Simulation summary

Ag₄Br₂I₃Cl₃ (space group Cm, No. 8) | TPSS (remark: doubtful: it includes the strain energy of another functional's geometry) | energy relative to the composition-weighted average of Ag₂BrCl₃ and Ag₂BrI₃ in their Pm forms -6.749 meV atom⁻¹